Computed values

Crystal	Symmetry	System	Method	Remark	Result
Zr4AlB7	P-6m2, no. 187	-	r²SCAN+D3(BJ)-ATM	-	volume 11 Å^3/atom
TiVW2	P4/mmm, no. 123	-	DFT-HSE06	-	computed band gap Eg 0.0 eV
NbAuAl	P63/mmc	-	DFT-r2SCAN	-	unit-cell edge length a 4.438 Å; cell parameter along the c axis 5.877 Å; D_calc 10.50 g cm⁻³; avg. NN distance rNN 2.688 Å
BaSrAgBi	F-43m	-	DFT-PBEsol	-	volume 33 Å^3/atom
Ga2AlP2N	Imm2	-	DFT-PBEsol	-	electron band mass 0.38 m0
In2CoNiSb2	R3m, no. 160	under biaxial strain of -0.5% in the (10-10) plane	N12	-	near-Fermi-level density of states (DOS, window half-width ≈ 0.2 eV) 0.363 states/eV per atom; energy difference ΔE with respect to the unstrained lattice 0.517 meV atom⁻¹; average of the two in-plane principal stresses (tension taken as positive) -0.800 GPa
SbRh3	Pm-3m	+2.4% biaxial strain in the (001) plane	DFT-r2SCAN	without LO-TO splitting	top zone-centre optical mode 225 cm⁻¹
Ru2Al3	I4/mmm	-1% uniaxial strain along [100]	DFT-r2SCAN	-	lowest ω_opt(Γ) (< 0 if imaginary) 149.0 cm⁻¹
Pb5SnS6	C2/m, no. 12	-	DFT-HSE06	-	highest phonon frequency at q = 0 for the cell used in the calculation 237.1 cm⁻¹
B2 MnPd	Pm-3m	+1.2% biaxial strain in the (001) plane	DFT-PBEsol	not the ground state; without LO-TO splitting	top zone-centre optical mode 215 cm⁻¹
Fe2Mn3Ni	C2/m, no. 12	-	DFT-PBEsol	not the ground state; doubtful	D_calc 9.004 g cm⁻³; avg. NN distance rNN 2.414 Å; unit-cell edge length a 7.757 Å; b 3.452 Å; cell parameter along the c axis 4.888 Å; conventional-cell β 109.2 °
TaWCu2	Pm, no. 6	-	DFT-r2SCAN	-	volume 14 Å^3/atom